Computed values

Ru(dmpd)2 adsorbed on Ru(10-11), dmpd: 2,4-dimethylpentadienyl
functional: rev-vdW-DF2
ZPE change on adsorption: -0.13 eV
net charge of the adsorbed species by Bader analysis: -0.19 e
work function change upon adsorption at one adsorbate per 1.59 nm²: -1.20 eV